crystal  case  functional  remark  result
initially bare Cu(111), then modified (added H: 6.1 per nm²)  recoil ejection of Cu from the surface, kick along the outward normal to the Cu atom, which has 9 Cu-Cu and 2 Cu-H bonds to the surface and lies 0.94 Å below the highest atom, 0.66 nm² cell at 0 K, one trajectory after a recoil of 5.279 eV, the departing fragment being the kicked atoms with any ligands that hung on them, less any that have broken away  r2SCAN molecular dynamics  -  elevation gain of the departing fragment at 13.99 fs 0.55 Å; elevation gain of the departing fragment at 27.19 fs 1.06 Å; elevation gain of the departing fragment at 40.39 fs 1.53 Å; elevation gain of the departing fragment at 55.79 fs 2.02 Å; elevation gain of the departing fragment at 73.39 fs 2.50 Å; elevation gain of the departing fragment at 99.79 fs 3.04 Å
amorphous HfO2 with 6.7 OH per nm², then modified (added HCl: 5.0 per nm²)  recoil ejection of HfCl2 from the surface, kick along the outward normal to the group HfCl2 as a whole, which has 4 Hf-O and 1 Hf-Cl bonds to the surface and whose Hf lies 1.85 Å below the highest atom, 1.19 nm² cell at 0 K, one trajectory after a recoil of 7.127 eV, the departing fragment being the kicked atoms with any ligands that hung on them, less any that have broken away  r2SCAN molecular dynamics  may be off, as the trajectory didn't conserve energy well; a learned potential made the glass  elevation gain of the departing fragment at 391.3 fs 3.51 Å; elevation gain of the departing fragment at 488.8 fs 4.01 Å; elevation gain of the departing fragment at 581.8 fs 4.50 Å
rearranged form of amorphous Si3N4 with NH2 and NH, then modified (added HF: 6.9 per nm²)  recoil ejection of SiF2 from the surface, kick along the outward normal to the group SiF2 as a whole, which has 2 Si-N bonds to the surface and whose Si lies 3.41 Å below the highest atom, 1.16 nm² cell at 0 K, one trajectory after a recoil of 14.59 eV, the departing fragment being the kicked atoms with any ligands that hung on them, less any that have broken away  r2SCAN molecular dynamics  a learned potential made the glass  elevation gain of the departing fragment at 158.86 fs 3.50 Å; elevation gain of the departing fragment at 209.94 fs 4.01 Å